DFT results

Compound, Case, Theory, Remark, Result
amorphous InGaZnO4, "Ga atom (bonded to 4 O; 3.59 Å from the defect) at an O vacancy holding one H (charge +1; as H on metal; the missing O was bonded to 3 In and 1 Ga; nearest metals In at 2.2 Å, Ga at 2.3 Å, In at 2.3 Å, In at 2.7 Å and Ga at 3.6 Å)", LAK on r²SCAN geometries, such values missed their lab check; a learned potential made the glass, C_Q(⁷¹Ga) -9.3 MHz
"amorphous mixed oxide of indium, gallium and zinc in the atomic proportions 2:1:1", "Ga atom (bonded to 4 O at 1.83 to 1.86 Å), defect-free, quenched sample 5", r²SCAN, such values missed their lab check; a learned potential made the glass, C_Q(⁷¹Ga) 8.1 MHz; EFG asymmetry parameter η 0.63
amorphous Ga2O3, "Ga atom (bonded to 5 O; 2.45 Å from the defect) at interstitial H (charge -1; as a hydroxyl; nearest metals Ga at 2.4 Å, Ga at 2.7 Å, Ga at 3.6 Å, Ga at 3.7 Å and Ga at 3.7 Å)", r²SCAN, "such values missed their lab check; a learned potential made the glass; metals trap two of the electrons, and in HSE06 such forms are almost never as stable as charge +1", C_Q(⁷¹Ga) 9.2 MHz; EFG asymmetry parameter η 0.64
a-Ga-Zn-O (cation ratio Ga:Zn = 1:2), "Ga atom (bonded to 4 O at 1.80 to 1.91 Å), defect-free, quenched sample 1", r²SCAN with semicore states, such values missed their lab check; a learned potential made the glass, C_Q(⁷¹Ga) 19.6 MHz
"amorphous mixed oxide of indium, gallium and zinc in the atomic proportions 4:2:3", "Ga atom (bonded to 4 O; 3.02 Å from the defect) at an O vacancy holding one H (charge +1; as H on metal; the missing O was bonded to 3 In; nearest metals In at 2.0 Å, In at 2.2 Å, In at 2.2 Å, Ga at 3.0 Å and Zn at 3.1 Å)", HSE06 on r²SCAN geometries, such values missed their lab check; a learned potential made the glass, C_Q(⁷¹Ga) 13.4 MHz
amorphous In-Ga-Zn oxide (In:Ga:Zn = 1:3:2), "Ga atom (with a share of the trapped electrons; neighbours O at 1.88, 1.90 and 1.98 Å; nearest metal Ga at 2.57 Å; 1.41 Å from the defect) at an O vacancy (charge 0; the missing O was bonded to 3 Ga; nearest metals Ga at 1.4 Å, Ga at 1.7 Å, Ga at 1.9 Å, Zn at 3.5 Å and Zn at 3.5 Å)", r²SCAN, such values missed their lab check; a learned potential made the glass, C_Q(⁷¹Ga) 23.4 MHz; EFG asymmetry parameter η 0.44